an O vacancy holding one H in amorphous In-W-Zn oxide (In:W:Zn = 3:1:2) (11 sampled sites that can trap electrons, Fermi level at the conduction band minimum) was studied in HSE06 (relaxed in HSE06) (remark: a learned potential made the glass; not checked against measurements; single trapped electrons weren't searched, and may be lower in hybrids), where its sites stable in the +1 charge state, as a share of all sites equals 64 % and its sites stable in the -1 charge state, as a share of all sites equals 36 %. H at an interstitial site in amorphous In-Sn oxide (In:Sn = 5:1 at. ratio) (18 electron-trapping sites sampled, Fermi level at the CBM) was studied in HISS (remark: a learned potential made the glass; not checked against measurements), where its sites stable in the +1 charge state, as a share of all sites equals 100 %. Within HSE, an H-occupied O vacancy in amorphous In-Sn oxide with In:Sn = 1:1 (5 electron-trapping sites sampled, Fermi level at the CBM) (remark: a learned potential made the glass; not checked against measurements) is found to have a sites stable in the +1 charge state, as a share of all sites of 100 %. Within HSE, interstitial H in amorphous In-Mg-Zn oxide (In:Mg:Zn = 3:1:2) (12 sampled sites that can trap electrons, Fermi level at the conduction band minimum) (remark: a learned potential made the glass; not checked against measurements) is found to have a sites stable in the +1 charge state, as a share of all sites of 100 %.